First-principles data

According to r2SCAN+rVV10, SiMe2Cl2 adsorbed on fluorinated α-Al2O3(0001), with 15.3 bridging F per nm² (coverage 0.73 per nm², intact) has a shortest nonbonded Cl···Al distance between adsorbate Cl and surface Al of 3.81 Å.